{"formula": "monoclinic HfO2", "sg": "P21/c", "case": "Nb on Hf's site next to interstitial N, charge +2, C1 symmetry, atom: the defect's N, with 2 O, 1 Nb and 1 Hf as neighbours", "xc": "r²SCAN", "largest wavenumber from the one-atom partial Hessian (rest of the lattice frozen) [cm⁻¹]": 727, "Einstein wavenumber along the intermediate principal axis (all other atoms fixed) [cm⁻¹]": 592, "Einstein wavenumber along the softest principal axis (all other atoms fixed) [cm⁻¹]": 524}
{"formula": "Ge-I", "case": "point defect O_Ge, at the measured lattice, charge 0, C2v symmetry, atom: the defect's O, with 2 Ge as neighbours", "xc": "r²SCAN", "remark": "a nearby empty level may soften the modes too much", "largest wavenumber from the one-atom partial Hessian (rest of the lattice frozen) [cm⁻¹]": 599, "Einstein wavenumber along the intermediate principal axis (all other atoms fixed) [cm⁻¹]": 240, "Einstein wavenumber along the softest principal axis (all other atoms fixed) [cm⁻¹]": 118}
{"formula": "diamond cubic Si", "case": "Sn_Si-N_Si, charge 0, C3v symmetry, atom: the defect's N, with 3 Si as neighbours", "xc": "r²SCAN", "largest wavenumber from the one-atom partial Hessian (rest of the lattice frozen) [cm⁻¹]": 553, "Einstein wavenumber along the intermediate principal axis (all other atoms fixed) [cm⁻¹]": 548, "Einstein wavenumber along the softest principal axis (all other atoms fixed) [cm⁻¹]": 255}
{"formula": "α-quartz SiO₂", "sg": "P3₂21", "case": "B_Si-B_Si, charge -1, C1 symmetry, atom: the defect's B with the shorter distance to its nearest O, with 4 O as neighbours", "xc": "r²SCAN", "largest wavenumber from the one-atom partial Hessian (rest of the lattice frozen) [cm⁻¹]": 923, "Einstein wavenumber along the intermediate principal axis (all other atoms fixed) [cm⁻¹]": 836, "Einstein wavenumber along the softest principal axis (all other atoms fixed) [cm⁻¹]": 602}